Computed values

tetragonal Cs3CoCl5 [I4/mcm, #140]
functional: r²SCAN+U+rVV10
spin splitting between the valence band edges: 0.06 eV
energy separation between the spin-up and spin-down conduction band minima: 1.58 eV

Na2In2IrO6 [C2/m]
functional: r²SCAN
spin splitting between the valence band edges: 0.31 eV
energy separation between the spin-up and spin-down conduction band minima: 1.60 eV

rhombohedral LiMn2Cr3O8 [R3m, #160]
functional: r²SCAN+U
spin splitting between the valence band edges: 0.28 eV
energy separation between the spin-up and spin-down conduction band minima: 0.93 eV

monoclinic Ag2CrF7 [C2/c, #15]
functional: r²SCAN+U
spin splitting between the valence band edges: 0.39 eV
energy separation between the spin-up and spin-down conduction band minima: 2.64 eV

orthorhombic Sm2US5 [Pnma, #62]
functional: r²SCAN
spin splitting between the valence band edges: 1.12 eV
energy separation between the spin-up and spin-down conduction band minima: 0.36 eV

SrLaTiO4 [Aem2]
functional: r²SCAN+U
spin splitting between the valence band edges: 3.42 eV
energy separation between the spin-up and spin-down conduction band minima: 0.12 eV

monoclinic GdWO4I [C2/m, #12]
functional: r²SCAN
spin splitting between the valence band edges: 0.02 eV
energy separation between the spin-up and spin-down conduction band minima: 0.01 eV

RbK2TiCl6 [P1]
functional: r²SCAN+U+rVV10
spin splitting between the valence band edges: 1.80 eV
energy separation between the spin-up and spin-down conduction band minima: 0.63 eV

triclinic V2O2F3 [P-1, #2]
functional: r²SCAN+U
spin splitting between the valence band edges: 2.12 eV
energy separation between the spin-up and spin-down conduction band minima: 1.15 eV

monoclinic CuFeCm2O6 [P21/c, #14]
functional: r²SCAN+U
spin splitting between the valence band edges: 0.19 eV
energy separation between the spin-up and spin-down conduction band minima: 1.57 eV

rhombohedral Rb4Ce3PuSe8 [R-3m, #166]
functional: r²SCAN+rVV10
spin splitting between the valence band edges: 0.01 eV
energy separation between the spin-up and spin-down conduction band minima: 0.63 eV

monoclinic C16H14Ag2CuN6 [C2/c, #15]
functional: r²SCAN+rVV10
spin splitting between the valence band edges: 0.01 eV
energy separation between the spin-up and spin-down conduction band minima: 1.63 eV

cubic Ra2MnNpO6 [Fm-3m, #225]
functional: r²SCAN+U
spin splitting between the valence band edges: 1.14 eV
energy separation between the spin-up and spin-down conduction band minima: 0.53 eV

La3AlTiS7 [P63]
functional: r²SCAN
spin splitting between the valence band edges: 1.88 eV
energy separation between the spin-up and spin-down conduction band minima: 0.26 eV

monoclinic Sr2ScCrO6 [C2/m, #12]
functional: r²SCAN+U
spin splitting between the valence band edges: 0.28 eV
energy separation between the spin-up and spin-down conduction band minima: 1.02 eV

RbMgUCl6 [P-31c]
functional: r²SCAN+U
spin splitting between the valence band edges: 3.27 eV
energy separation between the spin-up and spin-down conduction band minima: 0.33 eV